Simulation summary

PET-OMAD-S (machine-learned potential) predicts that rock-salt YN (biaxially strained by +1.5% in the (001) plane) has a lowest zone-centre optic mode frequency (negative when imaginary) of 183.2 cm⁻¹.